When CH3C(C)C(CH)(CH3)O* → CH3C(C)C(C)(CH3)O* + H* on Ru(0001) is calculated with harmonic transition-state theory on optB88-vdW//rev-vdW-DF2 (remark: the same calculation in rev-vdW-DF2 missed its lab check on barriers), the log10 of the forward rate constant in s⁻¹ (200 °C) is 10.7, the log10 of the forward rate constant in s⁻¹ (300 °C) is 11.2, the log10 of the forward rate constant in s⁻¹ (400 °C) is 11.5 and the log10 of the backward rate constant in s⁻¹ (300 °C, per site at unit coverages) is 7.5.
We ran ωB97M-V//r2SCAN+rVV10 on the reaction H2(g) + Cl* → H* + HCl(g) (exchange with a surface group; the two bonds swap partners) at a surface Si atom on Cl-covered Si(001)-2×1, strained by +3.0% in its plane (2.51 nm² cell) (remark: not checked against measurements) and found that its adsorption energy before reaction (negative if bound) is -0.04 eV, its reaction energy (from the separated reactants to the separated products) is 0.74 eV, its reaction energy (from the separated reactants to the adsorbed products, before desorption) is 0.60 eV and its desorption energy of the gaseous product is 0.14 eV.
When a C atom (bonded to 2 C, and to 3 Mo of the surface; one of 2 alike) of intact adsorbed 3-hexyne on pristine molybdenum (110) substrate (coverage 0.89 per nm²) is calculated with r2SCAN ΔSCF on r2SCAN+rVV10 geometries (remark: not checked against measurements), the core-level C 1s binding-energy shift (relative to C bonded to 2 C in gaseous hexyne, after adding the adsorbate-free surface's work function) is -1.33 eV, the initial-state part of the C 1s shift (relative to C bonded to 2 C in gaseous hexyne, after adding the adsorbate-free surface's work function) is 2.15 eV and the final-state (screening) part of the C 1s shift (relative to C bonded to 2 C in gaseous hexyne, after adding the adsorbate-free surface's work function) is -3.48 eV.
When interstitial fluorine in amorphous indium gallium oxide (In:Ga = 1:2) (charge -1, as a fluoride ion, with F bonded to Ga at 1.95 Å, In at 2.11 Å) is calculated with r2SCAN (remark: a learned potential made the glass), the highest harmonic wavenumber of the defect's atoms, with the host held is 469 cm-1 and the Bader charge of that F is -0.79 e.